Computed values

Calculations on the band of the O-H stretch of OH bonded to Si (one mode per cell) at the reacting site after the step In-O-H* + HfCl4 → In-O-HfCl3* + HCl (earlier: InMe3 binds at O-H and loses Me as CH4, then H2O replaces the grafted group's Me with OH, releasing CH4 (twice)) on α-cristobalite SiO2(101) with a single-silanol density of 4.9 nm⁻² (1.6 nm² per periodic cell) with rev-vdW-DF2 (remark: the product may have lower forms) yield an average interatomic distance in the bonds that stretch of 0.972 angstrom.

Calculations on the band of the C-H stretch of CH3 bonded to three Ru (the lower in wavenumber of 2 such; one mode per cell) at the reacting site after the step AlMe3 → AlMe2* + Me* on ruthenium(0001) carrying a quarter monolayer of oxygen in hcp hollows, (2×2) (1.0 nm² per periodic cell) with r²SCAN+rVV10 (remark: the product may have lower forms) yield an average interatomic distance in the bonds that stretch of 1.139 angstrom and a Cartesian interatomic force constant along the bond of 20.4 eV/Å².